Simulation summary

compound, symmetry, system, theory, remark, result, expt.
Ag1 Al1 Cu2 Ni1, Pm, -, DFT (r2SCAN), -, net moment 0.08 μB/atom, -
InGaS2, Cm, -, HSE06+D3, -, volume 23.6 Å³/atom, -
FePt2Au, R-3m, -, r2SCAN+rVV10, -, net moment 0.94 μB/atom, -
ilmenite-type CaSnO₃, -, "Ga substitutional on Sn, 1 in 8", DFT (r2SCAN), -, net spin moment of the cell 1 μB; largest spin moment on one atom 0.121 μB, -
Hg1 S1(100) surface, Pmn2₁, 15.3 Å film, hybrid DFT (HSE06), -, ionization energy 6.03 eV, Hg1 S1 (phase not stated): ionisation energy = 5.9 eV (photoelectric threshold)
Ta2Al3, Fdd2, "(100) surface, 9.1 Å film", BEEF-vdW, -, work function 4.41 eV, -
Fe3 Mn1 Ni2, P4mm, -, DFT (r2SCAN), doubtful: it relaxed to a cell whose proportions differ from the given one's by over 8%, density of states within about 0.4 eV of the Fermi level 0.746 states/eV per atom; spin polarisation near the Fermi level -64.28 %; elastic constant C11 183.4 GPa; elastic constant C12 178.9 GPa; elastic constant C13 147.8 GPa; elastic constant C33 142.9 GPa, -
Bi1 Ni1 O4(110) surface, I4₁md, 4.7 Å film, DFT (PBEsol), -, ionization energy 6.53 eV, -
Ga1 Sc1 Zn2, P4/mmm, "Ge substitutional on Ga, 12.5% Ge", DFT (r2SCAN), -, lattice constant a 3.991 Å; lattice constant c 4.122 Å; mean distance from the doped site to its 12 nearest neighbours 2.870 Å; change in volume per atom -0.077 %, -
Y4Rh3Au, P4/mmm, "neutral Au vacancy, 32-atom cell, from the pure elements", vdW-DF2, doubtful: it includes the strain energy of another functional's geometry, defect formation energy 1.68 eV, -
Cu1 Mn1 Ti4, P4/mmm, -, DFT (PBEsol), -, density of states within about 0.4 eV of the Fermi level 1.313 states/eV per atom, -
La3 Pt8 Sc4 Y1, I4/mmm, -, DFT (r2SCAN), doubtful, energy of mixing from YScPt2 and LaScPt2 in the P4/mmm structure 6.078 meV/atom, -
Cu1 Np1 O1 P1, P4/nmm, -, DFT (r2SCAN), -, density of states within about 0.2 eV of the Fermi level 0.901 states/eV per atom; spin polarisation near the Fermi level 88.37 %; largest spin moment on one atom 2.857 μB, -
Co2 Mo1 Si3 Ti3(010) surface, Amm2, 5.4 Å film, DFT (PBEsol), -, work function 4.08 eV, -
PdNiAu2Sn6, P21/c, "(010) surface, 9.6 Å film", DFT (r2SCAN), -, surface energy 0.66 J/m2, -
Ta3Si, P1, "Nb substituting for Ta (4-fold site), 1 in 24", PET-OMat-S (machine-learned potential), -, substitution energy -0.04 eV, -